Simulation summary

HSE06 on r2SCAN+rVV10 geometries gives a free-standing (110) slab of polar orthorhombic (Pca21) HfO2 with 3 cation layers (polar axis c, bare) (remark: this method missed its lab check; it may have no barrier to the lower form; only metastable; the k-mesh can miss a band edge) an ionisation energy (from the bulk band edge, mean of both faces) of 6.62 eV.
one-shot HSE06 on r2SCAN+rVV10 orbitals and geometries predicts that a free-standing (111) slab of polar orthorhombic (Pca21) Hf0.5Zr0.5O2 with 5 cation layers (polar axis c, Hf and Zr in alternate planes, with 1 HCl taken up on each face per 45 Å² cell) (remark: not checked against measurements; sensitive to the arrangement of H; the k-mesh can miss a band edge) has an ionisation energy (polarization's positive face) of 6.94 eV, an ionisation energy (polarization's negative face) of 8.54 eV, an electron affinity (polarization's positive face) of 2.82 eV, an electron affinity (polarization's negative face) of 4.42 eV and a calculated band gap (counting any surface states) of 4.12 eV.
one-shot HSE06 on r2SCAN+rVV10 orbitals and geometries predicts that a free-standing (011) film of 8 cation layers cut from polar orthorhombic (Pca21) ZrO2 (polar axis c, with 5 H2O taken up on each face per 38 Å² cell) (remark: this method missed its lab check; some molecules are loosely bound and turn easily; sensitive to the arrangement of H; the k-mesh can miss a band edge) has an ionisation energy (from the bulk band edge, polarization's positive face) of 5.98 eV and an ionisation energy (from the bulk band edge, polarization's negative face) of 8.05 eV.